Formula	System	Theory	Remark	Relaxed neon depth below the host's highest atom, negative above it, for the atom that stays [Å]	Distance from the Ne that stays to the nearest Si atom (after relaxing) [Å]	Number of the slab's original bonds that stay broken between surviving atoms after relaxing	Newly formed bond count in the slab among the atoms that remain, after relaxation
bare Si(100), with buckled dimers (p(2×2))	one impact of a neutral 50 eV Ne atom, incident along the normal, on a line that passes 1.79 Å from Si at the top and 0.84 Å from Si 1.4 Å below the top, slab at 0 K	r2SCAN molecular dynamics	not checked against measurements; not converged with the k-mesh; one trajectory, not a mean	3.8	2.71	14	22